Simulation summary

C diffusion along the [1-100] symmetric tilt boundary with a (11-23) boundary plane in hcp Ru by DFT-r2SCAN (remark: this method missed its lab check) → segregation energy, E<sub>seg</sub>, with respect to the most stable bulk site in Ru (negative for attraction) -1.21 eV